Al1 Pu3 [P4mm, no. 99] by r2SCAN meta-GGA => density of states within about 0.4 eV of the Fermi energy 1.348 states/eV per atom, maximum local spin moment 4.463 μ_B